Crystal	Symmetry	System	Method	Remark	Result
beta-silicon nitride	-	O interstitial defect adjacent to an O interstitial defect, spin-polarized, total moment 1 μB at charge state -1 and 0 μB at charge state -2	HSE06	such energies were too low in their lab check	vertical transition energy for radiative electron capture, initial charge state -1 1.79 eV; vertical absorption energy for exciting an electron from the defect at charge -2 to the conduction band 4.83 eV; classical (Franck-Condon) emission energy for radiative hole capture at charge -2 0.94 eV; vertical optical transition energy for hole ionization at q = -1 3.97 eV
monoclinic hafnium oxide	P2_1/c, #14	Mg dopant on a Hf site adjacent to a Cu interstitial defect, charge 0, spin 1/2, about C1 symmetry, nucleus: Cu with 4 O at 1.90 to 1.95 Å, 1 Mg at 2.46 Å and 1 Hf at 2.65 Å, part of the defect and with the most spin	HSE06	transition-metal guests' couplings missed their lab check; much of the isotropic part may be the PAW potential's error; the orbital term is left out, and may be large	smallest-magnitude principal value of the ⁶³Cu hyperfine tensor -76.5 MHz; ⁶³Cu hyperfine A-tensor eigenvalue with the second-largest absolute value -92.5 MHz; largest-magnitude principal value of the ⁶³Cu hyperfine tensor -880 MHz; core spin-polarization contribution to A_iso(⁶³Cu) -202 MHz
near-interfacial oxygen vacancy in the HfO2/Ge(001) system	-	1.1 Å into the amorphous HfO2 from interface 2, the lower (001) face of Ge against HfO2, at a site bonded to 1 Ge + 1 Hf	HISS	one site in one model; one charge is only metastable; includes a wider rearrangement of the stack; a nearby site is lower; a lower state of another sort isn't counted; not converged with the cell's size; the same calculation in HSE06 missed its lab check	Et − Ev (0/-1), Ge 2.13 eV; Et − Ev (0/-2), Ge 1.93 eV
one Ga atom on free-standing monolayer 1T-PtSe2 with two Se vacancies, one in each face and as close as they can be	-	where it lands, in a periodic sheet of 46 atoms	r2SCAN+rVV10	-	ε_HOMO relative to E_vac on the atom's side -5.37 eV; E_LUMO − E_vac (atom side) -4.98 eV
otherwise H-terminated Si(110)	-	band of the bend of SiH bonded to Ge and two Si (2 modes per cell) beside the reacting site before the step Si2H6(g) → Si2H5* + H* (at two bonded surface atoms (bare Si and bare Ge)), cell area 1.3 nm²	r2SCAN+rVV10	-	intensity-weighted centroid of the harmonic frequencies 622 cm-1; harmonic frequency with H replaced by D 460 cm-1
alpha-alumina	-	C dopant on an Al site adjacent to a Ca dopant on an Al site, charge -3, spin 1/2, about C1 symmetry, nucleus: Ca with 6 O at 2.06 to 2.40 Å and 1 C at 2.75 Å, part of the defect, 2.75 Å from the atom with the most spin	HSE06	-	⁴³Ca quadrupolar coupling constant CQ -5.15 MHz; η_EFG 0.31; spin-up minus spin-down electron count in the atom's Voronoi cell 0.001 electrons; d-projected spin magnetization within the atom's PAW sphere 0.001 electrons
cubic yttrium oxide	Ia-3, #206	Ni dopant on an Y site, Y site surrounded by 6 O atoms averaging 2.28 Å away, m_tot(q = -1) = 2 μB, m_tot(q = -2) = 1 μB, q = -2 not in its ground-state configuration	HSE06	a real capture probably passes through an excited state; one vibration describes it poorly; the host also self-traps holes; from an extrapolated curve; such barriers missed their lab check, and real ones can be far lower	classical hole-capture energy barrier from the crossing of the configuration-coordinate curves, initial charge -2 2.16 eV; Marcus hole-capture barrier, q = -2 1.22 eV
ordered In0.25Al0.75As	P-43m, #215	Ga dopant on an Al site, ordered alloy, chemical potentials referenced to the elemental phases	r2SCAN with HSE06 band edges	not checked against measurements	defect formation energy E^f for a mid-gap Fermi level 0.38 eV; most stable charge state with the Fermi level at midgap 0.00 e
BAs (F-43m) with 3.12% of the B atoms replaced by Si (1.1×10²¹ cm⁻³)	-	periodic charge-neutral doping, pristine r2SCAN lattice constants, SOC not included	r2SCAN	the same calculation in HSE06 missed its lab check	computed doped-minus-undoped band gap difference using the host-like band edges -0.066 eV
Al(CH3)3* dissociation into Al(CH3)2* and CH3* on Cl-precovered Ru(0001) (5.9 Cl/nm²)	-	surface cell area 1.02 nm²	harmonic transition-state theory on RPBE//rev-vdW-DF2	may be too fast, as any rise to the separated fragments isn't counted	log10 of the reactive uptake coefficient at 300 °C, excluding site blocking by the layer -12.4
reaction CH4* → CH3* + H* on Si-terminated IrSi(011) (axes b < a < c) precovered with 8.9 CH3 per nm²	-	surface cell area 1.57 nm²	rev-vdW-DF2	not checked against measurements; the layer rearranges into a lower form than its reference; the layer has a lower arrangement that the search missed	reaction energy E_rxn, non-interacting separate adsorbates 0.50 eV
gallium zinc oxide (amorphous, 1 Ga per 5 Zn)	-	O atom (bonded to 3 Zn at 1.85 to 1.88 Å), defect-free, melt-quenched sample 3	r2SCAN	such values missed their lab check; a learned potential made the glass	C_Q(¹⁷O) 4.81 MHz; quadrupolar asymmetry 0.41